First-principles data

| Crystal | System | Functional | Remark | Result |
|---|---|---|---|---|
| zero-bias MIM junction of FE Hf₀.₅Zr₀.₅O₂(001) (Pca2_1) with Mo(110) on both sides | 8 cation planes thick, ordered alloy, bcc Mo strained to fit the film, abrupt single-domain model, polarization counted from cubic fluorite, with Ti in place of the metal of the electrode's first plane at its top interface, polarized toward the top interface, at the interface that the polarization points toward | r2SCAN+rVV10 | not checked against measurements; the film reconstructed here | areal number density of film O to electrode Ti contacts 22.7 per nm²; shortest O(film)–Ti(electrode) distance 1.97 Å; interatomic distance averaged over O(film)···Ti(electrode) contacts 2.18 Å; areal number density of film Zr to electrode Ti contacts 15.1 per nm²; shortest Zr(film)–Ti(electrode) distance 2.69 Å; interatomic distance averaged over Zr(film)···Ti(electrode) contacts 3.22 Å |
| MFM capacitor of tetragonal (P4mm) PbZr₀.₅Ti₀.₅O₃ (001) with its TiN(001) top and bottom electrodes shorted | 17 cation planes thick, ending in (Zr,Ti)O2, ordered alloy, rock-salt TiN strained to fit the film, abrupt single-domain model, at the interface that the polarization points toward | r2SCAN+rVV10 | not checked against measurements; the electrode is strained by up to 5.5% | areal number density of film O to electrode Ti contacts 12.6 per nm²; shortest O(film)–Ti(electrode) distance 2.19 Å; interatomic distance averaged over O(film)···Ti(electrode) contacts 2.19 Å; areal density of Ti(film)–Ti(electrode) contacts 12.6 per nm²; nearest film titanium to electrode titanium distance 2.85 Å; mean interfacial contact distance d(Ti–Ti) between film and electrode 2.85 Å |